Simulation summary

* Pu<sub>3</sub>Ge in P4mm: GGA-PBEsol formation energy from the elements -0.6 eV atom⁻¹
* Cs2U2O7 in C2/m, +2.25% biaxial strain in the (001) plane, other dimensions held: r²SCAN theoretical direct band gap 1.951 eV
* C<sub>2</sub>H<sub>3</sub>P<sub>5</sub>O<sub>2</sub> in P2<sub>1</sub>2<sub>1</sub>2<sub>1</sub>: HSE06+D3(BJ) theoretical direct band gap 2.063 eV, direction-averaged hole mass m<sub>h</sub> (harmonic mean) 2.099 m_e
* Cs<sub>2</sub>Cu<sub>2</sub>ZrTe<sub>4</sub> in C222: B1WC threshold energy for strong absorption (10 per micrometer) 2.626 eV, reflectance at 589 nm 23.95 %, refractive index at a wavelength of 589 nm 2.917, extinction coefficient at 589 nm 0.023, refractive index at a wavelength of 193 nm 1.899, extinction coefficient at 193 nm 1.484
* Ta5Mn3 in P4/mmm, +2.25% uniaxial strain along [001], other dimensions held: TM DOS within ~0.2 eV of E<sub>F</sub> 0.345 states/eV per atom
* YCr<sub>2</sub>Si<sub>2</sub> in I4/mmm, -1% biaxial strain in the (001) plane: r²SCAN DOS within ~0.2 eV of E<sub>F</sub> 0.390 states/eV per atom, max. atomic spin moment m<sub>s</sub> 2.509 Bohr magnetons
* Sr3NbN3 in Cmcm: SevenNet-0+D3(BJ) (machine-learned potential) formation energy from the elements -1.0 eV atom⁻¹
* Mn<sub>2</sub>VGa<sub>3</sub> in P4/mmm: r²SCAN total magnetic moment per atom 0.0 μ_B/atom